Computed values

a single Cr adatom at a B step (with a triangular microfacet) of Au(111) was studied in transition-state theory on PBEsol with r2SCAN+rVV10's prefactor (remark: the same calculation in r2SCAN+rVV10 missed its lab check on barriers; the prefactor is assumed, and may be tenfold off; only a scale, as the barrier is under 3 kT), where its exchange rate per path for step descent at 400 °C equals 1.8e+11 s⁻¹.